DFT results

At the rev-vdW-DF2 level, BHOC(CF$_{3}$)(CHC(CF$_{3}$)(O))* → hfac* + BH* on Rh(111) (hfac: hexafluoroacetylacetonate) shows a B-O distance in the transition state (breaking bond) of 1.84 Å, a magnitude of the transition state's imaginary frequency (rigid slab) of 302 cm-1, a net Bader charge on the adsorbate in the transition state of -0.77 e and a zero-point correction to the forward barrier of -0.04 eV.